Calculated properties

| crystal | symmetry | case | functional | remark | isotropic ²⁷Al hyperfine coupling a [MHz] | axial ²⁷Al hyperfine coupling b (A∥ = a + 2b) [MHz] |
|---|---|---|---|---|---|---|
| alpha-Al2O3 | R-3c | Ge on Al's site, charge 0, spin 1/2, about C3 symmetry, nucleus: Al with 6 O at 1.86 to 1.97 Å, 2.75 Å from the atom with the most spin | r2SCAN on HSE06 geometries | this charge is never the stable one; the isotropic part lacks core polarization | -3.33 | 0.56 |
| w-aluminium nitride | - | point defect V_Al, charge -1, spin 1, about Cs symmetry, nucleus: Al with 4 N at 1.87 to 1.89 Å, 1.87 Å from the atom with the most spin, mean of 2 alike | HSE06 | the isotropic part lacks core polarization | -14.3 | 0.58 |